{"formula": "thiourea (CH4N2S) phase VI", "case": "pressurized to 1 GPa", "xc": "rVV10", "m_e* [m0]": 1.87}
{"formula": "tetragonal Mg5Sc3", "sg": "I4/mmm, #139", "xc": "MACE-MPA-0 (machine-learned potential)", "volume per atom [Å³ per atom]": 22.9}
{"formula": "orthorhombic Ga3Al2P4Sb", "sg": "Imm2, #44", "case": "under biaxial strain of +4.5% in the (001) plane", "xc": "HSE06 hybrid DFT", "length of lattice vector a [Å]": 4.139, "cell parameter along the b axis [Å]": 4.142, "unit cell dimension c [Å]": 26.83, "calculated density [g/cc]": 3.673, "average nearest-neighbor distance [Å]": 2.448, "min. Ga–1NN distance [Å]": 2.433}
{"formula": "rhombohedral Sr2TiBiS6", "sg": "R-3, #148", "xc": "AM05", "remark": "doubtful: it includes the strain energy of another functional's geometry", "formation enthalpy [eV/atom]": -1.25}
{"formula": "orthorhombic YScGaN3", "sg": "Imm2, #44", "case": "pressurized to 7.5 GPa", "xc": "LAK", "m_e* [m0]": 0.40}
{"formula": "orthorhombic silver dicyanamide", "sg": "Pnma, #62", "case": "under biaxial strain of +1.2% in the (100) plane", "xc": "HSE12s", "theoretical direct band gap [eV]": 5.280}
{"formula": "hexagonal Zr3Pd2PtIn3", "sg": "P-62m, #189", "xc": "r2SCAN meta-GGA", "formation enthalpy [eV/atom]": -0.74}
{"formula": "tetragonal Pb2MoWO8", "sg": "I-4, #82", "xc": "TPSS", "m_e* [m0]": 1.09}
{"formula": "orthorhombic CaPtO3", "sg": "Cmcm, #63", "case": "[100], [010] shear strain component = +0.75%", "xc": "r2SCAN meta-GGA", "average nearest-neighbor distance [Å]": 2.085, "min. O–1NN distance [Å]": 2.019, "maximum first-shell bond length around oxygen [Å]": 2.056}
{"formula": "monoclinic zirconia", "sg": "C2/m, #12", "xc": "DFT-LDA", "remark": "doubtful: it includes the strain energy of another functional's geometry", "energy per atom referenced to the P3121 structure [meV atom⁻¹]": -372.5}
{"formula": "hexagonal HfNi7", "sg": "P-6m2, #187", "case": "[1-100], [0001] shear strain component = +2.4%", "xc": "DFT (PBEsol)", "net magnetic moment μ [μB per atom]": 0.15}
{"formula": "monoclinic Y2Mn2Ga2B", "sg": "C2/m, #12", "case": "under biaxial strain of +1% in the (100) plane", "xc": "DFT (PBEsol)", "volume per atom [Å³ per atom]": 16.4}